Computed values

[PBE+D3(BJ)] monoclinic Bi2Sb2S3Te3 (#8), +1.5% uniaxial strain along [010]: lattice constant a = 19.31 Å, lattice constant b = 4.204 Å, lattice constant c = 7.143 Å, density = 6.580 g/cm³, mean distance to the nearest neighbour = 2.827 Å, shortest distance from Bi to its first shell of neighbours = 2.751 Å
[DFT-PBE] rhombohedral Zr3Si3N8 (#146), -1% uniaxial strain along [0001]: lattice constant a = 9.327 Å, lattice constant c = 6.679 Å, density = 4.653 g/cm³, mean distance to the nearest neighbour = 1.812 Å, shortest distance from Si to its first shell of neighbours = 1.712 Å, longest distance from Si to its first shell of neighbours = 1.838 Å
[PBE+U] orthorhombic EuDyRh2As4 (#71): lattice constant a = 4.430 Å, lattice constant b = 8.635 Å, lattice constant c = 16.77 Å
[DFT-PBEsol] cubic Pd2CoNi (#225), at 6 GPa: lattice constant a = 5.844 Å, density = 11.00 g/cm³, mean distance to the nearest neighbour = 2.531 Å, mean distance from the Pd site to its 8 nearest neighbours = 2.531 Å
[DFT-PBE] monoclinic K4P3Br3 (#8): lattice constant a = 11.61 Å, lattice constant b = 8.170 Å, lattice constant c = 9.440 Å, density = 1.916 g/cm³, mean distance to the nearest neighbour = 2.825 Å, β of the conventional cell = 108.8 °
[DFT-PBEsol] tetragonal Cs4LiFeBr8 (#123), +3% biaxial strain in the (001) plane: lattice constant a = 8.212 Å, lattice constant c = 9.152 Å, density = 3.319 g/cm³, mean distance to the nearest neighbour = 2.795 Å, shortest distance from Fe to its first shell of neighbours = 2.341 Å, longest distance from Fe to its first shell of neighbours = 2.341 Å
[DFT-PBE] monoclinic CrFeHfSn2 (#14): lattice constant a = 8.449 Å, lattice constant b = 7.524 Å, lattice constant c = 5.677 Å, β of the conventional cell = 90.90 °
[DFT-PBEsol] orthorhombic GaB3N2P2 (#38), at 1.5 GPa: lattice constant a = 3.057 Å, lattice constant b = 6.095 Å, lattice constant c = 8.798 Å, density = 3.892 g/cm³, mean distance to the nearest neighbour = 1.765 Å, shortest distance from N to its first shell of neighbours = 1.618 Å